First-principles data

1. Ag2CdSnTe4 (space group I-42m), (001) surface, ending in half a plane of Ag over 2 Te, from the bulk band edges: DFT-HSE06 electron affinity 4.50 eV